DFT results

A $\mathrm{Al_{In}}$ center in In$_2$PtY$_6$ (#189) (1 out of 6) was studied in r²SCAN+SOC, where its substitutional energy equals 0.56 eV.
Within vdW-DF3-opt1, a $\mathrm{Hf_{Ta}}$ center in Pd$_2$RuTa (#123) (1 out of 8) (remark: doubtful: it includes the strain energy of another functional's geometry) is found to have a substitutional energy of -0.98 eV.
A neutral $\mathrm{V_{Cu}}$ center (next to 3 Ag and 9 Cu) in Cu$_3$AgCo (#160) (supercell size: 35 atoms) was studied in PBEsol, where its average displacement of first-nearest-neighbor atoms away from the defect site equals -0.019 Å and its maximum change in position of a host atom equals 0.077 Å.
A $\mathrm{Nb_{Ge}}$ center in thortveitite-type Sc$_2$Ge$_2$O$_7$ (#12) (1 out of 6) was studied in optB88-vdW, where its calculated maximum gap around the Fermi energy equals 3.708 eV and its calculated HOMO-LUMO energy gap ΔE$_{HL}$ equals 0.237 eV.
Within r2SCAN, a (100)-oriented Ni$_3$Fe$_2$Mn surface (#129) (thickness t = 7.0 Å) is found to have an E$_{vac}$ − E$_F$ of 4.49 eV.
Within r²SCANh, Mg$_3$GeSi$_4$N$_8$ (#5) is found to have a calculated maximum gap around the Fermi energy of 1.333 eV and a calculated HOMO-LUMO energy gap ΔE$_{HL}$ of 0.810 eV.
a (11$\bar{2}$0)-oriented ZnAgPdCa surface (#160) (thickness t = 6.6 Å) was studied in PBEsol, where its electronic DOS in a window of about ±0.2 eV centered on the Fermi energy equals 0.388 states/eV per atom.
Zr$_5$Se$_2$S$_2$ (#12) was studied in AM05 (remark: doubtful: it includes the strain energy of another functional's geometry), where its formation energy equals -1.34 eV atom⁻¹.